Computed values

Formula & Symmetry & Theory & Remark & Formation energy per atom [eV/atom] \\
\hline
Ti2VCN2 & Cm & PET-OMat-S (machine-learned potential) & - & -0.99 \\
CdBe5S4Te2 & P3m1 & SCAN & doubtful: it includes the strain energy of another functional's geometry & -0.77 \\
As4Ga5P & I-4 & optB88-vdW & doubtful: it includes the strain energy of another functional's geometry & -0.35 \\
Bi3O4Se2Y & Amm2 & MACE-MPA-0 (machine-learned potential) & - & -1.60 \\
Ta2Au2In & I4/mmm & r2SCAN & - & -0.01 \\
MoTe6Ti2 & C2/m & MACE-MPA-0 (machine-learned potential) & doubtful: it includes the strain energy of another functional's geometry & -0.53 \\
Sc2AgSn & Fm-3m & PBEsol & - & -0.53 \\
AgAsLiNa & F-43m & PBEsol+D3(BJ) & - & -0.39 \\
LaCuGa2Al4 & P4/mmm & r2SCAN & - & -0.45 \\
C2Nb3P2Zr & P3m1 & HSE06 & - & -1.05 \\
S3Se5Sn3Zr & P3m1 & LDA & - & -0.68 \\
Mg2Mn5STe6 & R3m & PET-OMat-S (machine-learned potential) & not the ground state & -0.35 \\
AgScSeTe & R-3m & HSE06 & - & -1.07 \\
W3Pt6Co2Cu & Cmmm & SevenNet-l3i5 (machine-learned potential) & - & -0.24 \\
Ta4CuGa & I422 & TPSS & doubtful: it includes the strain energy of another functional's geometry & -0.12 \\
AsAu2Ca2P & C2/m & PBEsol & - & -0.91 \\
BiCu2In4SbTe4 & C222 & r2SCAN+SOC & - & -0.27 \\
Cs2I6Po & I4/m & optB88-vdW & - & -1.26 \\
Cs2InScTe4 & C2 & mBEEF & - & -1.14 \\
Hf4S5Se5Zr & P3m1 & MS-PBEl & doubtful: it includes the strain energy of another functional's geometry & -1.44 \\
Ag8BC3 & Pm-3m & mBEEF & - & 1.34 \\
AuCuMg2 & Fm-3m & PBEsol & - & -0.34 \\
CFLaN2 & Cmcm & vdW-DF-C09 & - & -1.87 \\
Al2GaIn & P4/mmm & rVV10 & - & 0.15 \\